Simulation summary

r²SCAN+rVV10 predicts that Cs2CdGeTe4 [C2, no. 5] has an enthalpy of formation of -0.74 eV/atom.

DFT-PBEsol gives Mo2Si3 [I4/mmm] an enthalpy of formation of -0.40 eV/atom.